{"compound": "Hf2Zr2CN3", "space_group": "R3m", "system": "Sc substituting for Zr (next to 3 C and 3 N), 1 in 8", "method": "GGA-PBEsol", "electronic density of states near the Fermi level (within about 0.4 eV) [states/eV per atom]": 0.272}